DFT results

Compound & Case & Functional & Remark & Result \\
\hline
HfF4(100) plus one HfF4 unit & ligand transfer F* + SiCl2(CH3)2 → Cl* + SiFCl(CH3)2, which hands Cl to the added Hf atom (originally bonded to 6 F), 1.52 nm² surface cell & r2SCAN+rVV10 & - & length of the new Cl-Hf bond in the product 2.31 Å \\
the gas-phase dissociation SiH3(SH)⁻ → SiH3 + SH⁻ & - & ωB97M-V//ωB97X-D3(BJ) & not checked against measurements; the ion is at best metastable & dissociation energy at 0 K 0.95 eV \\
amorphous In-Ga-Zn oxide (In:Ga:Zn = 2:1:2) & O atom (neighbours Ga at 1.86 Å (which has 4 O), Zn at 1.94 Å (3 O), Zn at 2.05 Å (4 O), Zn at 2.06 Å (4 O); 2.91 Å from the defect) at an O vacancy (charge +1; the missing O was bonded to 2 In and 2 Zn; nearest metals Zn at 1.8 Å, Zn at 1.9 Å, In at 2.2 Å, In at 2.6 Å and Ga at 3.3 Å) & r2SCAN meta-GGA & a learned potential made the glass; it may ionize in a larger cell; this form is never the stable one in HSE06 & net s spin on the atom (in its PAW sphere) 0.007 electrons; net p spin on the atom (in its PAW sphere) 0.046 electrons \\
the gas-phase reaction CH3CHCCCH2 → CH2CCCCH2 + H2 & - & PBE0-D3(BJ) & not checked against measurements & reaction enthalpy at 298 K 166.9 kJ/mol; reaction entropy at 298 K and 1 bar 106 J/(mol K) \\
an extra Sb atom in porous organosilicate glass (SiCOH) with two methyl groups to three Si & charge 0, mean over cells' lowest sites & r2SCAN+rVV10 on r2SCAN geometries & not checked against measurements; the glass is a bond-switching model & solution energy (against bulk Sb) 2.07 eV; solution energy (against a free Sb atom) -0.72 eV \\
the gas-phase dissociative ionization e⁻ + GeHF2Cl → GeHFCl + F⁺ + 2 e⁻ & - & CCSD(T)//ωB97X-D3(BJ) & not checked against measurements & thermochemical threshold energy at 0 K 22.82 eV \\
bare Mo(110) & reaction PhCOOH → C7H5O2* + H* (by C-H scission; PhCOOH = benzoic acid), 1.12 nm² cell & RPBE//r2SCAN+rVV10 & not checked against measurements & reaction energy (from the separated reactants to the adsorbed products) -1.37 eV \\
the gas-phase ion-pair formation e⁻ + nBuNH2 → nPr⁻ + CH2NH2⁺ + e⁻ & parent molecule: butylamine & ωB97M-V//ωB97X-D3(BJ) & not checked against measurements & thermochemical threshold energy at 0 K 9.72 eV \\
Ta impurity at the hcp-Ru Σ13(31-40)[0001] STGB & one impurity atom per 0.83 nm² & DFT (PBEsol) & only its sign in r2SCAN was checked against measurements & Rice-Wang change in the work of separation per solute atom (negative if embrittling) (solute left where the cleavage finds it) 0.52 eV \\
neutral Cd atom interacting with a neutral Cs atom in vacuum & lowest state found, head-on (180° c.m. scattering), c.m. energies & scalar-relativistic r2SCAN & not checked against measurements & distance of closest approach (at 1 eV) 2.773 Å; distance of closest approach (at 3 eV) 2.352 Å; distance of closest approach (at 10 eV) 1.930 Å; distance of closest approach (at 30 eV) 1.590 Å; distance of closest approach (at 100 eV) 1.259 Å; distance of closest approach (at 300 eV) 1.000 Å \\
monoclinic hafnia & Hg_Hf, total magnetic moment 0 μB for q = 0 and 1 μB for q = -1 & HISS & a lower electronic state was found; the carrier changes its orbital on the way; one vibration describes it poorly; such barriers missed their lab check, and real ones can be far lower & Marcus capture barrier (electron capture at charge 0) 0.09 eV \\
antipolar orthorhombic Hf0.5Zr0.5O2 (space group Pbca) in which tantalum substitutes for 3.12% of the cations and nitrogen for 1.56% of the anions & zero stress, one Zr16Hf15TaO63N special quasirandom structure (SQS) & HSE06 on r2SCAN+rVV10 geometries & not checked against measurements & energy relative to the polar Pca21 phase -8.8 meV per formula unit \\